Computed values

crystal, case, theory, remark, "VBM relative to wurtzite, aligned at the anions [eV]", CBM relative to wurtzite CBM (aligned at the anions) [eV]
"zinc-blende-type GaN alloyed with Li and Ta at cation fractions of 4.17% and 4.17%, respectively", "stress-free, one quasi-random Ga44Li2Ta2N48 cell", HSE06 on r²SCAN+rVV10 geometries, not checked against measurements, 1.06, -0.26